{"formula": "Ti10Ga6N", "sg": "P-31m", "case": "Bi substituting for Ti (site 2 of 3), 1 in 20", "xc": "PBEsol", "density of states within about 0.4 eV of the Fermi level [states/eV per atom]": 0.845}
{"formula": "TiPtSe3Te", "sg": "P3m1", "case": "neutral H at an interstitial site, 24-atom simulation cell, with respect to the elemental phases", "xc": "vdW-DF", "remark": "doubtful: it includes the strain energy of another functional's geometry", "formation energy [eV]": 1.2}
{"formula": "Ga5AlN5As", "sg": "Cm", "case": "neutral N vacancy (site 2 of 5), 36-atom simulation cell, with respect to the elemental phases", "xc": "HSE06", "remark": "doubtful: it includes the strain energy of another functional's geometry", "formation energy [eV]": 3.5}
{"formula": "BaPdP", "sg": "P63/mmc", "xc": "PBEsol", "bulk modulus [GPa]": 76}